Simulation summary

Crystal; Space group; Case; Method; Calculated widest gap near the Fermi level [eV]; Calculated gap between filled and empty levels [eV]
Bi4Sb2SeTe8; No. 156; neutral selenium-on-tellurium antisite defect (site 6 of 8), supercell of 45 atoms; AK13; 0.746; 0.746